Simulation summary

Calculations on a neutral missing calcium atom (next to 5 Ag, 6 Ca and 3 Rh) in rhombohedral Ca$_{4}$RhAg$_{3}$ [R$\bar{3}$m] (32-atom simulation cell) with HSE06 yield a density of states N(E) averaged over approximately E$_{F}$ ± 0.4 eV of 0.362 states/eV per atom.

Calculations on tetragonal Sc$_{4}$CdGa$_{11}$ [P4/mmm] (middle impurity pair) with HSE06 yield a density of states N(E) averaged over approximately E$_{F}$ ± 0.4 eV of 0.287 states/eV per atom.

Calculations on orthorhombic V$_{13}$W$_{3}$ [Amm2] with HISS yield a density of states N(E) averaged over approximately E$_{F}$ ± 0.4 eV of 1.089 states/eV per atom.

With HSE06, we obtain for a zinc atom occupying an aluminum lattice site (12-fold site) in monoclinic ZrCu$_{4}$Al$_{8}$ [C2/m] (1 in every 16 substituted) a density of states N(E) averaged over approximately E$_{F}$ ± 0.4 eV of 0.254 states/eV per atom.

With r2SCAN+rVV10, we obtain for an iron atom occupying a nickel lattice site in rhombohedral MoNiAl$_{10}$ [R$\bar{3}$] (1 in every 4 substituted) a density of states N(E) averaged over approximately E$_{F}$ ± 0.4 eV of 0.462 states/eV per atom.

Calculations on a tantalum atom occupying a vanadium lattice site (site 4 of 5) in orthorhombic V$_{12}$AuSi$_{3}$ [Pmmm] (1 in every 24 substituted) with HSE06 yield a density of states N(E) averaged over approximately E$_{F}$ ± 0.4 eV of 0.783 states/eV per atom.

With HSE12, we obtain for Cu2In [Cmcm] a density of states N(E) averaged over approximately E$_{F}$ ± 0.4 eV of 0.201 states/eV per atom.

Calculations on a gold atom occupying a platinum lattice site in filled skutterudite SrPt$_{4}$Ge$_{12}$ (Au doping level: 25%) with HSE06 (remark: doubtful: the average over energy may be far from the value at the Fermi level itself, and can even change the other way) yield a density of states N(E) averaged over approximately E$_{F}$ ± 0.4 eV of 0.384 states/eV per atom.

Calculations on a bismuth atom occupying a silicon lattice site (site 5 of 6) in monoclinic Ti$_{3}$VSi$_{8}$ [C2] (1 in every 24 substituted) with PBEsol yield a density of states N(E) averaged over approximately E$_{F}$ ± 0.4 eV of 0.460 states/eV per atom.

Calculations on orthorhombic Cu$_{3}$BiS$_{4}$ [Pmn2$_{1}$] with r2SCAN yield a density of states N(E) averaged over approximately E$_{F}$ ± 0.4 eV of 0.645 states/eV per atom.

With HSE06, we obtain for DyPtSb [F-43m] a density of states N(E) averaged over approximately E$_{F}$ ± 0.4 eV of 1.313 states/eV per atom, a spin polarisation near the Fermi level of -99.28 % and a maximum local spin moment of 5.015 μB.

With WC, we obtain for tetragonal W$_{5}$Mo$_{4}$ [I4/mmm] a density of states N(E) averaged over approximately E$_{F}$ ± 0.4 eV of 0.556 states/eV per atom.

With r2SCAN, we obtain for Mn14FeCo [P4/mmm] (remark: doubtful: two programs disagree under PBEsol) a density of states N(E) averaged over approximately E$_{F}$ ± 0.4 eV of 0.856 states/eV per atom.

Calculations on a neutral missing oxygen atom in cubic CuCr$_{2}$O$_{4}$ [Fd$\bar{3}$m] (28-atom simulation cell) with PBEsol yield a density of states N(E) averaged over approximately E$_{F}$ ± 0.4 eV of 0.539 states/eV per atom, a spin polarisation near the Fermi level of 91.40 %, a total magnetization of the cell of 22 μB and a maximum local spin moment of 2.447 μB.

With r2SCAN+SOC, we obtain for Pt substituting for Ge in Cu2GeS3 [Imm2] (1 in 5) a density of states N(E) averaged over approximately E$_{F}$ ± 0.4 eV of 0.248 states/eV per atom.

Calculations on a neutral tin interstitial in tetragonal SnSi$_{4}$CGe$_{4}$ [I$\bar{4}$m2] (50-atom simulation cell) with HSE06 yield a density of states N(E) averaged over approximately E$_{F}$ ± 0.4 eV of 0.153 states/eV per atom.

With r2SCAN, we obtain for rhombohedral Ca$_{4}$AuAg$_{2}$ [R$\bar{3}$m] a density of states N(E) averaged over approximately E$_{F}$ ± 0.4 eV of 0.654 states/eV per atom.

Calculations on a neutral hafnium antisite on the aluminum site in cubic HfFe$_{4}$Al [F$\bar{4}$3m] (24-atom simulation cell) with PBEsol yield a density of states N(E) averaged over approximately E$_{F}$ ± 0.4 eV of 0.854 states/eV per atom, a spin polarisation near the Fermi level of -0.25 %, a total magnetization of the cell of 22.48 μB and a maximum local spin moment of 1.603 μB.

With HSE06, we obtain for a neutral missing niobium atom in tetragonal NbW [P4/nmm] (32-atom simulation cell) a density of states N(E) averaged over approximately E$_{F}$ ± 0.4 eV of 0.611 states/eV per atom.

With r2SCAN, we obtain for a bismuth atom occupying an iron lattice site (next to 8 Fe) in cubic Fe$_{11}$Si$_{5}$ [Pm$\bar{3}$m] (1 in every 22 substituted) a density of states N(E) averaged over approximately E$_{F}$ ± 0.4 eV of 0.607 states/eV per atom, a spin polarisation near the Fermi level of 21.20 %, a total magnetization of the cell of 22.36 μB and a maximum local spin moment of 2.962 μB.

With r2SCAN, we obtain for Hf4PtAu7Al4 [Imm2] (close pair) a density of states N(E) averaged over approximately E$_{F}$ ± 0.4 eV of 0.269 states/eV per atom.

Calculations on a cadmium atom occupying a magnesium lattice site (site 1 of 2) in tetragonal Mg$_{4}$Sc$_{5}$Ni [P4/mmm] (Cd doping level: 25%) with HSE06 yield a density of states N(E) averaged over approximately E$_{F}$ ± 0.4 eV of 0.533 states/eV per atom.

Calculations on a neutral tin antisite on the nickel site in orthorhombic Y$_{5}$Ni$_{2}$Sn [Fmmm] (32-atom simulation cell) with PBEsol yield a density of states N(E) averaged over approximately E$_{F}$ ± 0.4 eV of 1.012 states/eV per atom.

Calculations on a manganese atom occupying a vanadium lattice site (site 1 of 3) in tetragonal V$_{6}$MoRu [P4/mmm] (1 in every 24 substituted) with BEEF-vdW yield a density of states N(E) averaged over approximately E$_{F}$ ± 0.4 eV of 0.934 states/eV per atom.

Calculations on a neutral palladium antisite on the selenium site in rhombohedral Pd$_{2}$Se$_{3}$ [R$\bar{3}$c] (30-atom simulation cell) with r2SCAN yield a density of states N(E) averaged over approximately E$_{F}$ ± 0.4 eV of 0.512 states/eV per atom.

Calculations on cubic NbCo$_{2}$Cu [Fm$\bar{3}$m] with vdW-DF-cx yield a density of states N(E) averaged over approximately E$_{F}$ ± 0.4 eV of 0.602 states/eV per atom.

With r2SCAN+SOC, we obtain for Cd substituting for Mg in half-Heusler MgNiSb [F-43m] (25% Cd) a density of states N(E) averaged over approximately E$_{F}$ ± 0.4 eV of 0.488 states/eV per atom.

Calculations on Ba substituting for Sr (15-fold site) in Sr3Ir2Ga4 [C2/m] (1 in 12) with HISS yield a density of states N(E) averaged over approximately E$_{F}$ ± 0.4 eV of 0.447 states/eV per atom.

With HSE06, we obtain for a fluorine atom occupying a nitrogen lattice site (site 2 of 3) in hexagonal Nb$_{2}$MoN$_{3}$ [P$\bar{6}$m2] (1 in every 24 substituted) (remark: doubtful: the cells may differ in a second way, such as a distortion that only some of them made, so their differences needn't come from the stated change) a density of states N(E) averaged over approximately E$_{F}$ ± 0.4 eV of 0.356 states/eV per atom.

Calculations on AgBi2SbTe4 [I4/mmm] with r2SCAN yield a density of states N(E) averaged over approximately E$_{F}$ ± 0.4 eV of 0.457 states/eV per atom.

With HSE06, we obtain for hexagonal V$_{2}$RhC [P6$_{3}$/mmc] a density of states N(E) averaged over approximately E$_{F}$ ± 0.4 eV of 0.543 states/eV per atom.

Calculations on a vanadium atom occupying a titanium lattice site (12-fold site) in tetragonal Ti$_{3}$B$_{2}$ [P4/mbm] (1 in every 18 substituted) with PBEsol yield a density of states N(E) averaged over approximately E$_{F}$ ± 0.4 eV of 0.927 states/eV per atom.